Calculations on rhombohedral As₂Cs₂Cu₃K [No. 166] with r²SCAN yield an electron effective mass of 0.63 m_e.

Calculations on Pb3CdSe2Te2 [R3m] with HSE06 yield an electron effective mass of 0.54 m_e.

With r²SCAN, we obtain for tetragonal AlInNa₂S₄ [No. 82] an electron effective mass of 0.34 m_e.

Calculations on orthorhombic AgCs₂O₂Rb₃Te [No. 25] with GAM yield an electron effective mass of 0.48 m_e.

Calculations on trigonal AuCdLaSb₂ [No. 156] with AM05 yield an electron effective mass of 0.09 m_e.

With PBEsol, we obtain for monoclinic Be₄KLi₂NaP₃Sb [No. 8] (remark: doubtful) an electron effective mass of 0.63 m_e.

Calculations on trigonal HfI₆Li₂ [No. 162] with LDA yield an electron effective mass of 1.65 m_e.

With TASK, we obtain for hexagonal B₂Ba₃O₁₂Sn₃ [No. 189] an electron effective mass of 0.50 m_e.